First-principles data

formula  space group  theory  calculated largest energy gap near the Fermi level [eV]  calculated electronic gap between occupied and empty levels [eV]
NaBiHf2O6  R3  DD-r2SCANH  5.398  5.398